Simulation summary

Compound	Symmetry	Case	Theory	Remark	Result
Hf4CN3	C2/m	biaxially strained by +3% in the (001) plane	DFT-r2SCAN	-	density of states within about 0.2 eV of the Fermi level 0.268 states/eV per atom
ordered Zr0.5Ti0.5Se2	I-4m2	biaxially strained by +1.5% in the (001) plane	GFN1-xTB (tight binding)	-	density of states within about 0.2 eV of the Fermi level 0.549 states/eV per atom; energy relative to the unstrained cell 6.111 meV/atom; mean in-plane stress, positive in tension 2.656 GPa
VHf2S2Se4	C2/m	-	PBE+D3(BJ)	doubtful: a missing or small moment may come from starting with too little spin, or none	density of states within about 0.2 eV of the Fermi level 0.576 states/eV per atom
Mg3Sc	Pm-3m	-	PW91	-	density of states within about 0.2 eV of the Fermi level 0.908 states/eV per atom; mean Fermi velocity 4.424 10⁵ m/s
GdRu2Ge2	I4/mmm	biaxially strained by +1% in the (001) plane	r2SCAN+rVV10	-	density of states within about 0.2 eV of the Fermi level 0.471 states/eV per atom; spin polarisation near the Fermi level -4.95 %; largest spin moment on one atom 6.833 μB
ordered Ge0.4Sn0.6	R-3m	-	DFT-PBE	doubtful	density of states within about 0.2 eV of the Fermi level 0.082 states/eV per atom
TaAl	P-6m2	-	optB86b-vdW	-	density of states within about 0.2 eV of the Fermi level 0.504 states/eV per atom; mean Fermi velocity 5.741 10⁵ m/s
Ir2Pt2GeSi3	Pm	biaxially strained by +1% in the (001) plane	DFT-PBE	-	density of states within about 0.2 eV of the Fermi level 0.156 states/eV per atom; energy relative to the unstrained cell 2.876 meV/atom; mean in-plane stress, positive in tension 3.037 GPa
PdNi	P-3m1	biaxially strained by -1% in the (0001) plane	DFT-r2SCAN	-	density of states within about 0.2 eV of the Fermi level 1.611 states/eV per atom; mean Fermi velocity 2.418 10⁵ m/s; spin polarisation near the Fermi level -77.15 %; largest spin moment on one atom 0.892 μB
TiWC	P3m1	-	DFT-r2SCAN	-	density of states within about 0.2 eV of the Fermi level 0.241 states/eV per atom; mean Fermi velocity 2.320 10⁵ m/s
fluorite-type cobalt disilicide	-	+3% strain along the [111] axis, no transverse cell relaxation	DFT (LDA)	-	density of states within about 0.2 eV of the Fermi level 0.350 states/eV per atom; mean Fermi velocity 7.310 10⁵ m/s; energy relative to the unstrained cell 10.48 meV/atom; uniaxial stress, positive in tension 8.890 GPa
Hf2VN3	P-3m1	-	TPSS	doubtful	density of states within about 0.2 eV of the Fermi level 0.488 states/eV per atom
ZrVN2	P-6m2	-	DFT-PBE	-	density of states within about 0.2 eV of the Fermi level 0.512 states/eV per atom
NbWSSe3	P3m1	biaxially strained by -1% in the (0001) plane	DFT (LDA)	-	density of states within about 0.2 eV of the Fermi level 0.470 states/eV per atom
cubic molybdenum monocarbide	Fm-3m	in the unit cell of NbC	DFT-PBEsol	-	density of states within about 0.2 eV of the Fermi level 0.692 states/eV per atom; mean Fermi velocity 5.437 10⁵ m/s; largest spin moment on one atom 0.000 μB
RhPt2Ni	P3m1	in the unit cell of CoPt2Ni	DFT-PBEsol	-	density of states within about 0.2 eV of the Fermi level 1.674 states/eV per atom; mean Fermi velocity 2.868 10⁵ m/s; spin polarisation near the Fermi level -17.55 %; largest spin moment on one atom 0.764 μB